DFT results

Compound	Space group	Case	Method	Remark	Result	experiment
Ca2TiSnO6	Fm-3m	-	mBJ	-	hole mass (harmonic mean over directions) 1.429 m_e	-
V2O5	Pbam	+3% shear strain between [010] and [001]	GGA-PBEsol	doubtful: it relaxed to a cell whose proportions differ from the given one's by over 8%	hole mass (harmonic mean over directions) 2.697 m_e; energy relative to the unstrained cell 1.172 meV/atom; shear stress 0.897 GPa	-
Li2GaAlO4	Pmn21	-	GGA-PBEsol	doubtful	hole mass (harmonic mean over directions) 2.499 m_e	-
YLuTa₂N₄O₂	Fmm2	on the lattice of LaLuTa2N4O2	mBEEF	-	hole mass (harmonic mean over directions) 0.369 m_e; median energy of the optical transitions 4.884 eV	-
Mg₂HgZn₂Se₅	I4̄m2	-	r²SCAN+D4	-	hole mass (harmonic mean over directions) 0.419 m_e	-
K3Tl3H4F2	C2	on the lattice of Cs3K3H4F2	HSE12s	doubtful	hole mass (harmonic mean over directions) 0.622 m_e	-
CsRbCdFeH6	P3m1	on the lattice of CsRbMgFeH6	optB88-vdW	doubtful	hole mass (harmonic mean over directions) 6.932 m_e	-
ordered Ba₀.₂₅Sr₀.₇₅O	Cmmm	-	mBEEF	-	hole mass (harmonic mean over directions) 1.340 m_e	-
Sc3Ga2Al3N8	Cmm2	-	r2SCAN meta-GGA	doubtful	hole mass (harmonic mean over directions) 2.156 m_e	-
C₅F₃BrOS	P2₁/c	-	DFT-LDA	-	hole mass (harmonic mean over directions) 3.409 m_e	-
tetragonal KNbO₃	-	+3.6% shear strain between [110] and [001]	TPSS	doubtful	hole mass (harmonic mean over directions) 1.503 m_e	-
C₆H₈B₂Se₄	P1̄	-	r²SCAN+D3(BJ)	doubtful	hole mass (harmonic mean over directions) 2.557 m_e	-
SnS	P2₁/m	-	rSCAN	-	hole mass (harmonic mean over directions) 0.166 m_e	SnS (orthorhombic, Pnma): hole mass 0.95 m_e (density-of-states)
LiSc₂BiO₆	R3	-	BEEF-vdW	doubtful	hole mass (harmonic mean over directions) 2.220 m_e	-
C2H6Mg	P21/c	-	r²SCAN+D3(BJ)	doubtful	hole mass (harmonic mean over directions) 2.201 m_e	-
ordered TlBr₀.₈I₀.₂	C2/m	-	HSE06 hybrid DFT	doubtful	hole mass (harmonic mean over directions) 0.408 m_e	-